{"compound": "borophosphosilicate glass with three B and two P to 14 Si (modelled as Si28B6P4O75)", "system": "one Cl2 molecule", "method": "r2SCAN on r2SCAN+rVV10 geometries", "remark": "not checked against measurements; the glass is a bond-switching model", "insertion energy at the most favorable site (from the gas phase, negative when bound, median across 5 cells) [eV]": -0.02}
{"compound": "OH-terminated amorphous SiO2 (4.1 OH nm⁻²)", "system": "reaction O-H* + Zr(NMe2)4 → O-Zr(NMe2)3* + HNMe2 (Zr(NMe2)4 = tetrakis(dimethylamido)zirconium) at a full inhibitor layer of (dimethylamino)trimethylsilane (bound by SiMe3(NMe2) + H* → SiC3H9* + C2H7N; 2.8 per nm²), 1.45 nm² cell", "method": "r2SCAN+rVV10", "remark": "not checked against measurements; one patch of a glass that a learned potential made; the slab has a lower form", "apparent activation energy relative to the separated reactants [eV]": 0.74, "activation barrier from the adsorbed state [eV]": 1.48, "ΔEr for forming the adsorbed products from the non-interacting reactants [eV]": -0.09, "reaction energy including product desorption, relative to the separated reactants [eV]": 0.12}
{"compound": "Ca + La system (two neutral atoms in free space)", "system": "lowest electronic state found, spin-unrestricted", "method": "scalar-relativistic r2SCAN", "net number of unpaired electrons at 0.25 Å": 1, "net number of unpaired electrons at 0.3 Å": 1, "net number of unpaired electrons at 0.35 Å": 3, "net number of unpaired electrons at 0.5 Å": 3, "net number of unpaired electrons at 0.6 Å": 3, "net number of unpaired electrons at 0.7 Å": 1}
{"compound": "nickel disilicide (NiSi2)", "system": "close-packed step with a triangular microfacet (type B) between (111) terraces, fluorite structure, unreconstructed, terrace ending in a whole Si-Ni-Si layer, one layer high, from the vicinal (221) surface with terraces 11.0 Å wide, third lowest-energy edge termination in PBEsol at midway chemical potentials, whose least coordinated atom is Si with 4 neighbours, with 1 more Si atom per period than the crystal and its terraces would have", "method": "LDA on rescaled PBEsol geometries", "remark": "the same calculation in r2SCAN+rVV10 missed its lab check", "ledge energy per edge period with μ at the mean of its pure-element bounds [meV]": 1019, "step formation energy β per unit length (chemical potentials halfway between the elemental limits) [meV/Å]": 268.6, "ledge energy per edge period in equilibrium with a pure nickel reservoir [meV]": 1364, "ledge energy per edge period in equilibrium with a pure silicon reservoir [meV]": 674}
{"compound": "dissociative electron attachment to gas-phase BiOF yielding O⁻ and BiF", "method": "B2GP-PLYP-D3(BJ)//ωB97X-D3(BJ)", "remark": "not checked against measurements", "0 K thermochemical threshold energy [eV]": 2.35}
{"compound": "the reaction CH3CH2NHCH3* → CH3NHCH2CH2* + H* on Ni/Si-terminated NiSi(111)", "method": "harmonic transition-state theory on r2SCAN+rVV10//rev-vdW-DF2", "remark": "the same calculation in rev-vdW-DF2 missed its lab check on barriers", "log₁₀ of the forward rate constant kf (s⁻¹) at 200 °C": -1.3, "log₁₀ of the forward rate constant kf (s⁻¹) at 300 °C": 1.0, "log₁₀ of the forward rate constant kf (s⁻¹) at 400 °C": 2.6, "log10 of the backward rate constant in site⁻¹ s⁻¹ at 300 °C and unit coverages": -4.0, "common logarithm of the reaction probability per molecule striking the surface from the gas at 300 °C": -1.3}
{"compound": "SiO2 on Si0.75Ge0.25(110) biaxially strained to the Si lattice constant", "system": "Si atom (bonded to 2 Si at 2.33 to 2.34 Å and 1 Ge at 2.35 Å; 0.0 Å from the defect's centre; 0.6 Å into the Si0.75Ge0.25 from the interface) at a Si dangling bond (backed by two Si and one Ge) (charge -1; 0.6 Å into the Si0.75Ge0.25 from the interface) in a stack", "method": "PBEsol ΔSCF on HSE06 geometries", "remark": "atoms' shifts narrowly missed their lab check; one small model of the interface; the frozen core made Si's shifts 12% too large in test molecules", "ΔEB(Si 2p) with respect to the mean EB inside the Si0.75Ge0.25 without the defect [eV]": -1.53, "initial-state term of the Si 2p XPS chemical shift, measured from the mean peak position within the Si0.75Ge0.25 layer of the defect-free model [eV]": -1.53, "final-state contribution to the Si 2p binding-energy shift relative to the mean line inside defect-free Si0.75Ge0.25 [eV]": 0.00}
{"compound": "a Si dangling bond (backed by two Si and one O) with added F near the interface of La-doped HfO2/SiO2 on Si(001)", "system": "0.5 Å into the Si from interface 1, the upper (001) face of Si against SiO2", "method": "HISS", "remark": "one site in one model; the site was built around H, so may be tight; a lower structure may be missing; not checked against measurements", "E_bind of F (isolated-atom reference, positive = stable against loss of the atom), same charge 0 with and without the atom [eV]": 6.29, "binding energy referenced to a single F atom in vacuum (p-type limit with EF at the Si VBM, positive for exothermic binding) [eV]": 5.96, "BE relative to gas-phase atomic F (EF = (EC + EV)/2 of Si, positive = favorable binding) [eV]": 6.29, "fluorine binding energy referenced to the free atom for a Fermi level at the silicon conduction band edge (positive when bound) [eV]": 6.29}